Simulation summary

formula & symmetry & case & theory & remark & result \\
\hline
Cs2Pd3Se4 & Fmmm & - & DFT-PBEsol & doubtful & orientationally averaged electronic relative permittivity ε_r,∞ 7.372; direction-averaged n(0) 2.715 \\
Sn2Pt5Pd & I4/mmm & - & optB88-vdW & - & density of electronic states g(E) within roughly 0.4 eV on either side of the Fermi level 0.349 states/eV per atom; mixing enthalpy with respect to Pm-3m Pt3Sn and Pm-3m Pd3Sn -12.62 meV/atom \\
Au2NiSr & R3m & - & PET-OMat-S (machine-learned potential) & without LO-TO splitting & highest optical phonon frequency at Γ 187 1/cm \\
Sc2ZnSeS3 & Cm & with the lattice vectors of ZnGa2SeS3 & DFT (LDA) & - & calculated E_gap 1.44 eV \\
Ga2Al2TeSe2S & Pm & - & PET-MAD-S 1.6+D3(BJ) (machine-learned potential) & - & ΔE_f -0.73 eV/atom \\
TiCaN2 & I-42d & - & DFT-PBEsol & - & ε_s 17.5 \\
PbOsTaLi & F-43m & - & DFT-PBEsol & - & conduction-band effective mass 0.47 m0 \\
Cs5ClI4 & Immm & on the lattice of Rb5ClI4 & DFT-r2SCAN & - & orientationally averaged electronic relative permittivity ε_r,∞ 2.848; direction-averaged n(0) 1.688 \\
RuTiWTa & F-43m & - & DFT (LDA) & without LO-TO splitting & highest optical phonon frequency at Γ 293 1/cm \\
Mo2TaTiO6 & R3 & - & DFT-PBEsol & - & cell volume per atom 10.6 Å³ per atom \\
IrAgCu3 & Cm & +1.2% biaxial strain in the (001) plane & DFT-HSE06 & - & density of electronic states g(E) within roughly 0.2 eV on either side of the Fermi level 0.377 states/eV per atom; strain energy per atom 3.980 meV/atom; mean in-plane stress (negative in compression) 3.796 GPa \\
VFeCoSn & F-43m & - & DFT (LDA) & - & ΔE_f -0.02 eV/atom \\